Compound, Symmetry, Functional, Result, experimental value
V6CrGa, #200, MACE-MPA-0 (machine-learned potential), shear modulus (Hill average) 52.73 GPa; Young's modulus (Hill average) 137.9 GPa; elastic constant C11 215.4 GPa; elastic constant C12 71.09 GPa; elastic constant C44 42.67 GPa; Poisson's ratio (Hill average) 0.307, -
Sr6ZrO8, Fm-3m, SOGGA11, shear modulus (Hill average) 47.16 GPa; Young's modulus (Hill average) 116.0 GPa; elastic constant C11 127.2 GPa; elastic constant C12 43.83 GPa; elastic constant C44 51.22 GPa; Poisson's ratio (Hill average) 0.230, -
Sr4ZnIn3, #123, MACE-MPA-0 (machine-learned potential), shear modulus (Hill average) 20.02 GPa; Young's modulus (Hill average) 48.37 GPa; elastic constant C11 45.56 GPa; elastic constant C12 16.21 GPa; elastic constant C13 19.91 GPa; elastic constant C33 45.50 GPa, -
RuPtNi2, I-4m2, MACE-MPA-0 (machine-learned potential), shear modulus (Hill average) 108.8 GPa; Young's modulus (Hill average) 285.6 GPa; elastic constant C11 329.0 GPa; elastic constant C12 214.9 GPa; elastic constant C13 201.5 GPa; elastic constant C33 409.0 GPa, -
ordered ZrSnS0.5Se3.5, #156, optPBE-vdW, shear modulus (Hill average) 17.73 GPa; Young's modulus (Hill average) 43.87 GPa; elastic constant C11 99.61 GPa; elastic constant C12 23.83 GPa, -
Pt7Ag5, #12, EAM (force field), shear modulus (Hill average) 59.47 GPa; Young's modulus (Hill average) 163.5 GPa; Poisson's ratio (Hill average) 0.374; longitudinal speed of sound in a polycrystal 4.133 km/s; transverse speed of sound in a polycrystal 1.851 km/s; elastic Debye temperature 251.0 K, -
Ru2CoCuAl4, P4mm, PET-OMat-S (machine-learned potential), shear modulus (Hill average) 87.90 GPa; Young's modulus (Hill average) 223.1 GPa; elastic constant C11 243.0 GPa; elastic constant C12 121.2 GPa; elastic constant C13 115.0 GPa; elastic constant C33 258.7 GPa, -
W2Co3Cu3, #155, SevenNet-0 (machine-learned potential), shear modulus (Hill average) 36.77 GPa; Young's modulus (Hill average) 103.7 GPa; elastic constant C11 226.8 GPa; elastic constant C12 160.8 GPa; elastic constant C13 169.8 GPa; elastic constant C33 290.3 GPa, -
Fe3Pt2Pd, #123, PET-OMat-S (machine-learned potential), shear modulus (Hill average) 131.2 GPa; Young's modulus (Hill average) 289.1 GPa; elastic constant C11 354.1 GPa; elastic constant C12 -20.94 GPa; elastic constant C13 57.74 GPa; elastic constant C33 201.4 GPa, -
ordered Si3.5Ge2.5C, #5, DFT-PBEsol, shear modulus (Hill average) 74.24 GPa; Young's modulus (Hill average) 180.6 GPa; Poisson's ratio (Hill average) 0.216; Vickers hardness (empirical estimate) 11.21 GPa, -
NiPd3Au3In2, Cm, MACE-MPA-0 (machine-learned potential), shear modulus (Hill average) 31.81 GPa; Young's modulus (Hill average) 87.87 GPa; highest zone-centre vibration of the computed cell 152.9 cm⁻¹; energy of mixing from Pd4Au3In2 and Ni4Au3In2 in the C2/m structure 12.73 meV/atom; Poisson's ratio (Hill average) 0.381; longitudinal speed of sound in a polycrystal 3.549 km/s, -
ZrRuFeSn, #216, MACE-MPA-0 (machine-learned potential), shear modulus (Hill average) 86.17 GPa; Young's modulus (Hill average) 222.8 GPa; elastic constant C11 260.0 GPa; elastic constant C12 138.8 GPa; elastic constant C44 109.1 GPa; Poisson's ratio (Hill average) 0.293, -
MnFe5Ni4, #99, SevenNet-l3i5 (machine-learned potential), shear modulus (Hill average) 71.62 GPa; Young's modulus (Hill average) 190.0 GPa; elastic constant C11 267.4 GPa; elastic constant C12 100.3 GPa; elastic constant C13 166.4 GPa; elastic constant C33 254.6 GPa, -
NbReS2Te2, #44, PET-MAD-S 1.6 (machine-learned potential), shear modulus (Hill average) 18.89 GPa; Young's modulus (Hill average) 50.63 GPa; Poisson's ratio (Hill average) 0.340; longitudinal speed of sound in a polycrystal 3.300 km/s; transverse speed of sound in a polycrystal 1.626 km/s; elastic Debye temperature 190.6 K, -
CdInGaGeN4, #82, MACE-MPA-0+D3(BJ) (machine-learned potential), shear modulus (Hill average) 63.65 GPa; Young's modulus (Hill average) 167.5 GPa; highest zone-centre vibration of the computed cell 695.2 cm⁻¹; energy of mixing from CdIn2GeN4 and CdGa2GeN4 in the I-42m structure -15.19 meV/atom; Poisson's ratio (Hill average) 0.316; longitudinal speed of sound in a polycrystal 5.966 km/s, -
Mg2GeO4, P-3m1, rigid-ion Morse (force field), shear modulus (Hill average) 47.98 GPa; Young's modulus (Hill average) 125.4 GPa; elastic constant C11 146.2 GPa; elastic constant C12 79.87 GPa; elastic constant C13 62.08 GPa; elastic constant C33 308.1 GPa, "Mg2GeO4 (spinel, Fd-3m): shear modulus = 110 GPa (single crystal, 298 K)"
Hf2STe3, P-3m1, rev-vdW-DF2, shear modulus (Hill average) 19.37 GPa; Young's modulus (Hill average) 46.73 GPa; elastic constant C11 85.53 GPa; elastic constant C12 16.73 GPa; elastic constant C13 8.35 GPa; elastic constant C33 30.92 GPa, -
FrCuF3, I4/mcm, vdW-DF2, shear modulus (Hill average) 15.13 GPa; Young's modulus (Hill average) 38.96 GPa; elastic constant C11 43.40 GPa; elastic constant C12 11.29 GPa; elastic constant C13 23.52 GPa; elastic constant C33 102.2 GPa, -
LaAu4Ag2, #139, SevenNet-0 (machine-learned potential), shear modulus (Hill average) 18.73 GPa; Young's modulus (Hill average) 52.81 GPa; elastic constant C11 120.5 GPa; elastic constant C12 92.12 GPa; elastic constant C13 76.85 GPa; elastic constant C33 148.4 GPa, -
Sc3RuRh2Ga3, #189, PET-OMat-S (machine-learned potential), shear modulus (Hill average) 36.09 GPa; Young's modulus (Hill average) 98.22 GPa; elastic constant C11 180.6 GPa; elastic constant C12 117.1 GPa; elastic constant C13 92.22 GPa; elastic constant C33 126.8 GPa, -
WPd12, #204, EAM (force field), shear modulus (Hill average) 41.33 GPa; Young's modulus (Hill average) 115.3 GPa; elastic constant C11 270.6 GPa; elastic constant C12 137.7 GPa; elastic constant C44 29.78 GPa; Poisson's ratio (Hill average) 0.394, -
CdGa2GeO6, #15, DFT-PBEsol, shear modulus (Hill average) 36.82 GPa; Young's modulus (Hill average) 98.36 GPa; Poisson's ratio (Hill average) 0.336; longitudinal speed of sound in a polycrystal 5.225 km/s; transverse speed of sound in a polycrystal 2.598 km/s, -
ordered Cd0.8Hg0.2Se0.2Te0.8, #44, DFT-HSE06, shear modulus (Hill average) 15.19 GPa; Young's modulus (Hill average) 40.58 GPa; Poisson's ratio (Hill average) 0.336; longitudinal speed of sound in a polycrystal 3.188 km/s; transverse speed of sound in a polycrystal 1.585 km/s; elastic Debye temperature 163.4 K, -
Ta3Al2, #127, EAM (force field), shear modulus (Hill average) 38.34 GPa; Young's modulus (Hill average) 106.8 GPa; elastic constant C11 187.6 GPa; elastic constant C12 157.3 GPa; elastic constant C13 146.2 GPa; elastic constant C33 220.2 GPa, -